Computed values

Ba2GeZn (R3m, #160) by PBEsol -> average volume per atom 36.3 Å^3/atom
ordered NaGaS1.5Se0.5 (C2, #5) by r2SCAN (remark: without LO-TO splitting) -> top zone-centre optical mode 371 cm^-1